| Compound | System | Method | Remark | Result |
|---|---|---|---|---|
| heavily chlorine-doped In2O3 (Ia-3) with 4.17% oxygen-site substitution (1.9×10²¹ cm⁻³) | periodic dopants in charge state q = 0, undoped lattice parameters from r2SCAN, w/o SOC | r2SCAN | the same calculation in HSE06 missed its lab check | Fermi level above the valence band edge 3.358 eV; rise of the absorption edge 1.736 eV; optical effective mass of the electrons 0.467 m_e; unscreened plasma energy 2.37 eV |
| heavily tin-doped GaAs (F-43m, 1.4×10²¹ dopant atoms/cm³ on 6.25% of the gallium sites) | periodic dopants in charge state q = 0, undoped lattice parameters from r2SCAN, w/o SOC | r2SCAN | the same calculation in HSE06 missed its lab check; the Fermi level is uncertain; the sampled k-points may miss some valleys | Fermi level above the valence band edge 1.708 eV; rise of the absorption edge 0.867 eV |
| heavily bismuth-doped SiGe (F-43m, 1.5×10²¹ dopant atoms/cm³ on 6.25% of the germanium sites) | ordered alloy, periodically repeated neutral dopants, lattice constants fixed at the undoped r2SCAN values, no SOC | HSE06 on r2SCAN geometries | this method missed its lab check; the Fermi level is uncertain; the sampled k-points may miss some valleys | Fermi level above the valence band edge 1.325 eV |
| GaAs (F-43m) with Si on 3.12% of the Ga sites (6.9×10²⁰ cm⁻³) | periodic array of neutral dopants, at the undoped r2SCAN lattice, no spin-orbit coupling | HSE06 on r2SCAN geometries | this method missed its lab check; the sampled k-points may miss some valleys | Fermi level above the valence band edge 1.942 eV; rise of the absorption edge 0.693 eV; optical effective mass of the electrons 0.197 m_e; unscreened plasma energy 2.19 eV |
| heavily tellurium-doped germanium (Fd-3m, 3.12% of sites substituted, 1.4×10²¹ cm⁻³) | neutral dopants on a regular lattice, r2SCAN cell of the dopant-free crystal, SOC off, L valley used for the CBM | HSE06 on r2SCAN geometries | this method missed its lab check; the sampled k-points may miss some valleys | Fermi level above the valence band edge 1.276 eV; rise of the absorption edge 0.639 eV; optical effective mass of the electrons 0.239 m_e; unscreened plasma energy 3.97 eV |
| 3C-SiC (F-43m) with Sb on 3.12% of the C sites (1.5×10²¹ cm⁻³) | periodic array of neutral dopants, at the undoped r2SCAN lattice, no spin-orbit coupling | r2SCAN | the same calculation in HSE06 missed its lab check; the Fermi level is uncertain | Fermi level above the valence band edge 1.706 eV |